Simulation summary

CaH2PbO2Br2 [Cm]
functional: r2SCAN meta-GGA
electron effective mass: 0.57 m_e

Al2ScYO6 [Pmn21]
functional: r2SCAN+D3(BJ)-ATM
electron effective mass: 5.67 m_e

TiInF5 [Imm2]
functional: r2SCAN meta-GGA
remark: doubtful
electron effective mass: 3.26 m_e

Ba3SrPo4 [Pm-3m]
functional: r2SCAN meta-GGA
electron effective mass: 0.36 m_e

ZnMgSiO4 [P2/m]
functional: DFT (PBEsol)
electron effective mass: 0.34 m_e

Al2GaLaO6 [P-1]
functional: rMS-RPBEl
electron effective mass: 0.45 m_e

CsKCd2Sb2 [P-3m1]
functional: TASK
electron effective mass: 0.07 m_e

Si2OSe3 [C2/m]
functional: HSE06+D3
electron effective mass: 0.80 m_e

HfS2 [R-3m]
functional: r2SCAN+rVV10
electron effective mass: 0.54 m_e

InTaO3 [C2/m]
functional: HSE06 hybrid DFT
electron effective mass: 0.59 m_e

Mg2GeO4 [R-3]
functional: DFT (PBEsol)
electron effective mass: 0.39 m_e

In4TeSe2S [P2/m]
functional: rev-vdW-DF2
remark: doubtful: the gap is so narrow that the bands may be inverted
electron effective mass: 0.06 m_e

ZrCu2S3 [C2/m]
functional: WC
electron effective mass: 1.07 m_e

AgZnCsS2 [Cmme]
functional: DFT (PBEsol)
remark: doubtful
electron effective mass: 0.36 m_e

half-Heusler HfPtPb [F-43m]
functional: vdW-DF-C09
electron effective mass: 0.72 m_e

Bi2InO4F [C2/m]
functional: r2SCAN+D3(BJ)
electron effective mass: 0.49 m_e

InSb3Se6 [P21/m]
functional: N12
electron effective mass: 0.23 m_e

ZrBi3AgNa2S8 [C2/m]
functional: r2SCAN meta-GGA
electron effective mass: 0.26 m_e

Si3Ge2Sn [Cm]
functional: r2SCAN meta-GGA
electron effective mass: 0.22 m_e

Cs2AlH3F2 [Amm2]
functional: r2SCAN meta-GGA
electron effective mass: 0.72 m_e

PuK2Cl6 [C2/m]
functional: r2SCAN meta-GGA
remark: doubtful: the run may have ended in a false, metastable or unconverged electronic or spin state
electron effective mass: 3.96 m_e

Bi2CaS4 [R-3m]
functional: PBEsol+D3(BJ)
electron effective mass: 0.27 m_e

NbInO4 [C2]
functional: DFT (PBEsol)
electron effective mass: 2.36 m_e

Ga6P5As [P31m]
functional: SOGGA
electron effective mass: 0.17 m_e